Computed values

## FeAlRh2O6 in R3, rhombohedral
r2SCAN+U results
gain of a spin spiral over the lowest collinear order: 0.0 meV per magnetic atom
share of a twist's cost that competing couplings take away: 15 %
angle from collinear of the spiral's nearest spins that turn: 0.00 °
twist of the spin spiral: 0 ° per nm

## Li10Rh2H7 in P3m1, trigonal
r2SCAN results
density: 2.64 g/cm³
cohesive energy: 2.63 eV/atom
states at Fermi level: 0.149 per eV per atom

## V2CrMn4Ga in I4/mmm, tetragonal
r2SCAN results
density: 6.65 g/cm³
energy above competing phases: 7 meV/atom
cohesive energy: 3.78 eV/atom
states at Fermi level: 0.28 per eV per atom

## Ga2ZrO3 in P-3, trigonal
r2SCAN results
volume: 17 Å³ per atom

## CrTh2N3 in Immm, orthorhombic
r2SCAN results
magnetic moment: 0.0 μB per atom

## TiTaS6(001) in P-1, triclinic
r2SCAN results
ionization energy: 4.7 eV

## La2HfO5(31-1) in C2/c, monoclinic
r2SCAN results
surface energy: 1.1 J/m²

## La3Th4Ga3 in P-1, triclinic
r2SCAN results
volume: 30 Å³ per atom

## NiMo3Te3 in P21/m
r2SCAN+rVV10 results
formation energy: 0.0 eV per atom

## PbFe4O7 in C2/c, monoclinic
HSE06 results
volume: 15 Å³ per atom

## As2Te3 in Cmc21, (021) surface
r2SCAN+D4 results
surface energy: 0.2 J/m²

## Na2FeAlMo2O10 in P-1
r2SCAN+U results
density: 4.14 g/cm³
energy above competing phases: 95 meV/atom

## YScO2(O2) in P21/c, monoclinic
r2SCAN results
density: 4.68 g/cm³
energy above competing phases: 68 meV/atom
cohesive energy: 6.41 eV/atom

## Bi2VTe5 in P-1, triclinic
r2SCAN+rVV10 results
remark: the magnetic order is undecided
size of the spin polarisation at Fermi level: 28 %

## Tb2Cu3Cr3Te6 in P-3m1
r2SCAN results
shear modulus: 20 GPa
Young's modulus: 53 GPa

## MnGeO4 in Pmma, orthorhombic
HSE06 results
calculated band gap: 1.9 eV

## CuAs2 in P21/c, monoclinic
HSE06 results
volume: 20 Å³ per atom

## TeS7 in P21/c, monoclinic, light: 450, lifetime: 1, gap: HSE06, bands: semilocal, shift: -0.3
AMSET (on r2SCAN's bands) results
remark: with an input set by hand
mobility of electrons in the cell: 15.9 cm²/(V s)
mobility of holes in the cell: 4.5 cm²/(V s)

## KCuNiF6 in F-43m, cubic
r2SCAN+U results
magnetic moment: 0.0 μB per atom

## Ag2ZnI4(105) in I-4, tetragonal
r2SCAN results
surface energy: 0.2 J/m²

## BiScSnO5 in Pna21, orthorhombic
r2SCAN+rVV10 results
magnetic moment: 0.0 μB per atom

## RbKAgO(NO3) in P4
r2SCAN results
density: 3.39 g/cm³
energy above competing phases: 59 meV/atom
cohesive energy: 3.49 eV/atom

## Fr2BiCu3F11 in Cm, monoclinic
r2SCAN+U results
bulk modulus: 38 GPa

## CoPd3S4(110) in P42/m, tetragonal
PBEsol results
surface energy: 0.8 J/m²

## HgZnS2 in Pna21, orthorhombic, light: 638, lifetime: 1, gap: HSE06, bands: semilocal, shift: 0.08
HSE06, with r2SCAN's spin-orbit correction and a shift set by hand results
remark: with an input set by hand
calculated band gap in the cell: 1.83 eV

## FeSi2B12 in Pnma, orthorhombic
r2SCAN results
density: 2.90 g/cm³
cohesive energy: 5.89 eV/atom

## Mg4Hf4V3N11 in C2/m, monoclinic
r2SCAN results
density: 8.07 g/cm³
energy above competing phases: 68 meV/atom
cohesive energy: 6.02 eV/atom
states at Fermi level: 0.08 per eV per atom

## A15 Nb3Al(210) in Pm-3n, cubic
r2SCAN results
work function: 4.1 eV

## Hg4Po3Te in P-43m
r2SCAN+rVV10 results
volume: 37 Å³ per atom

## Ga5RuO4 in P2/m, monoclinic
r2SCAN results
formation energy: -1.3 eV per atom

## HfV4O6 in C2, monoclinic
PBEsol+DMFT at 600 K results
magnetic ions' share of the states at the poorer edge of the gap by DMFT, taken as 0 if there is no gap or a wide band sets it: 60 %

## FeIn2SiSe6 in C2, monoclinic
r2SCAN+rVV10 results
formation energy: -0.5 eV per atom